Computed values

ZnCu3O4 (space group Pm-3n, #223) by r2SCAN meta-GGA → formation energy -0.83 eV per atom